First-principles data

According to r2SCAN+rVV10, Ag5 Al2 Cu1 in #123 has a net transport spin polarization along the majority-spin direction of 0.0 %, an rms group velocity of electrons at the Fermi energy of 11.12 10⁵ m/s, a lowest intraband plasma frequency over all polarization directions of 6.92 eV, a ρ<sub>0λ</sub> of 11.9 10⁻¹⁶ Ω m², a ρ × λ (best axis) of 11.4 10⁻¹⁶ Ω m² and a highest ρλ among the transport axes of 13.0 10⁻¹⁶ Ω m². At the r2SCAN level, P1 Re1 Si1 in #107 shows a ρ of 10.23 g/cm^3, an atomisation energy per atom of 5.02 eV/atom and a D(E<sub>F</sub>) of 0.559 per eV per atom. At the r2SCAN level, K2 O6 Sb1 Ta1 in #225 shows a total magnetic moment per atom of 0.00 μB per atom. According to r2SCAN, P2 Pt5 in #15 has a net transport spin polarization along the majority-spin direction of 0.0 %, a lowest intraband plasma frequency over all polarization directions of 3.01 eV, a ħω_p (largest principal component) of 3.85 eV, a ρ<sub>0λ</sub> of 18.5 10⁻¹⁶ Ω m², a ρ × λ (best axis) of 15.1 10⁻¹⁶ Ω m² and a highest ρλ among the transport axes of 23.8 10⁻¹⁶ Ω m². In the lab, F1 Li1 (Fm-3m) shows a formation enthalpy of -610 kJ/mol (298 K). According to r2SCAN, F1 Li1 in #160 has a formation enthalpy of -3.14 eV/atom. According to DD-r2SCANH with spin-orbit coupling, defect chalcopyrite ZnIn<sub>2</sub>Te<sub>4</sub> has an energy by which the lowest direct gap exceeds the band gap with the DD-r2SCANH functional of 0.00 eV. As measured, CuGaS2 (I-42d) has an electronic permittivity of 6.15 (298 K). At the r2SCAN level, CuAu-type CuGaS<sub>2</sub> shows an ε<sub>∞</sub> (r2SCAN) of 7.40. According to at 0 K, r2SCAN, Mg(IO3)2 in P21 has a largest clamped electro-optic coefficient of 9.40 pm/V, a highest ratio of constant-strain n³r to relative permittivity along the field of 9.31 pm/V and a constant-strain EO figure of merit n³r in the most favorable direction of 57.7 pm/V. At the HSE06 level, GeCl2 in Pnma shows a calculated direct gap E<sub>g</sub>^dir of 3.98 eV. At the r2SCAN level, B4 Lu1 Nb1 in #191 shows a bulk resistivity at room temperature of 8.7 μΩ cm. According to PBEsol with the coupling to phonons, Ag1 Lu1 Pb1 in #216 has a Sommerfeld constant γ of 1.20 mJ/(mol K²). At the PBEsol, at 300 K with vibrations level, Bi1 Na1 Te2 in #166 shows a finite-temperature volume V at room temperature (DFT-PBEsol, vibrations included) of 32.63 Å^3/atom. At the r2SCAN level, Al4 Ga1 W1 in #182 shows a ρ of 6.58 g/cm^3, a formation energy ΔE<sub>cp</sub> relative to the most competing phases of 62 meV/atom, an atomisation energy per atom of 4.29 eV/atom and a D(E<sub>F</sub>) of 0.13 per eV per atom. At the PBEsol level, Ca1 Lu3 Pd4 in #229 (wavelength: 633, thickness: 10) shows a lowest of the three principal plasma energies of 6.15 eV, a reflectance R at λ = 633 nm of 68 %, a −ε′/ε″ (633 nm) of 1.24, a L* of 78, a CIELAB a* of 9 and a CIE b* of 19. According to r2SCAN, C1 I1 La2 in #166 has a formation enthalpy of -0.90 eV/atom. According to r2SCAN, K1 O4 Sr1 Ta1 in #107 has an atomic volume of 14.7 Å^3/atom.